Computed values

- 4H-silicon carbide (P6_3mc), C-on-Si antisite neighboring a Si-on-C antisite, 4H polytype, charge +1, spin 1/2, on the hexagonal site of C and the quasi-cubic site of Si, about Cs symmetry, nucleus: C with 4 Si at 1.87 to 1.91 Å, 3.11 Å from the atom with the most spin, mean of 2 alike: PBEsol on HSE06 geometries isotropic HFCC for ¹³C 11.9 MHz, ¹³C anisotropic hyperfine parameter b (A∥ = a + 2b) 11.0 MHz, net spin within the atom's Voronoi cell 0.102 electrons
- diamond (carbon), substitutional Al impurity neighboring the C self-interstitial, charge -2, spin 1/2, about Cs symmetry, nucleus: C with 3 C at 1.40 to 1.43 Å and 1 Al at 1.80 Å, 1.4 Å from the atom with the most spin: r2SCAN on HSE06 geometries (remark: in a test radical the isotropic part was over 25% off the all-electron value) isotropic HFCC for ¹³C -27.8 MHz, ¹³C anisotropic hyperfine parameter b (A∥ = a + 2b) -1.33 MHz